Simulation summary

Within r2SCAN meta-GGA, the bound vacancy–boron pair in Nb [Im-3m, cubic] (B coordinated by 11 Nb, vacancy formation energy included, relative to α-rhombohedral boron) (remark: not checked against measurements) is found to have a solution energy (without zero-point energy) of 1.41 eV. Mn substituting for Ti in Ti₃SiC₂ [P6₃/mmc, hexagonal] (most stable of the symmetry-inequivalent sites) was studied in optB86b-vdW on r2SCAN geometries (remark: not checked against measurements), where its solution energy (against bulk Mn and bulk Ti) equals 1.85 eV. Cl in an interstitial position in PtAl₂ [Fm-3m, cubic] (energetically preferred kick-out site, Cl on the Pt site with the Pt atom pushed off-lattice, Cl coordinated by 8 Al, Cl₂ molecule as Cl source) was studied in PBEsol on rescaled r2SCAN geometries (remark: not checked against measurements; the lowest interstitial has a host atom off its site, which may take a high barrier to reach; in the undisturbed crystal it would dissolve less, bind to vacancies much more strongly and perhaps move faster), where its solution energy (without zero-point energy) equals 0.27 eV and its solution energy (with zero-point energy from r2SCAN) equals 0.28 eV. Within HSE06 on r2SCAN geometries, interstitial Co in amorphous Na₂Si₂O₅ (charge state -1, EF at midgap, averaged over the lowest-energy site of each cell) (remark: not checked against measurements; a learned potential made the glass) is found to have a solution energy (against a free Co atom) of 0.75 eV.